When Pd₃CaS₄ (Pm3̄n) is calculated with DFT-r2SCAN, the bulk modulus is 106 GPa.
We ran r2SCAN+rVV10 on InSnSbTe (R3m) and found that its bulk modulus is 53 GPa.
When TiHfMnLaO₆ (P2/c) is calculated with DFT-r2SCAN, the bulk modulus is 181 GPa.
When Be2PoTe (P-4m2) is calculated with DFT-r2SCAN, the bulk modulus is 55 GPa.